DFT results

At the DFT (r2SCAN) level, Cu24Ti4OsMo3Se32 [I-42m] shows a bulk modulus of 36 GPa. At the DFT (r2SCAN) level, BiSc$_{4}$S$_{2}$ [Pnma] shows a bulk modulus of 87 GPa. At the DFT (r2SCAN) level, MoCd$_{31}$O$_{16}$Te$_{16}$ [C2] shows a bulk modulus of 63 GPa. At the r2SCAN+rVV10 level, Y3SiS2 [Immm] shows a bulk modulus of 87 GPa.